crystal & system & functional & remark & ionization energy [eV] \\
\hline
As$_{2}$STe$_{2}$ & 2D slab, on the lattice of Sb2STe2 & PBE+D3 & doubtful & 6.35 \\
germanium monophosphide & 2D slab, +1.2% biaxial strain in its plane & PBEsol & - & 5.69 \\
bismuth sulphide & 2D slab & PBEsol & - & 5.88 \\
BiCl3 & sheet, +1.6% uniaxial strain in its plane, at right angles to a shortest lattice vector & PBE & - & 7.78 \\
InGaSe2 & sheet, on the lattice of InGaS2 & PBE & doubtful & 5.40 \\
zirconium nitride bromide & 2D slab & HSE06 & - & 7.16 \\
tungsten(IV) telluride & 2D slab & HSE06@PBE & - & 4.83 \\
Sn2SSe & sheet & r2SCAN & - & 4.63 \\
Ti2PtS3Se3 & sheet & r2SCAN & - & 5.73 \\
GeSb$_{2}$S$_{4}$ & 2D slab & SCAN & doubtful & 6.22 \\
MoSeTe & 2D slab & PBEsol & doubtful & 4.87 \\
GeCrTe$_{3}$ & 2D slab & HSE06 & - & 5.33 \\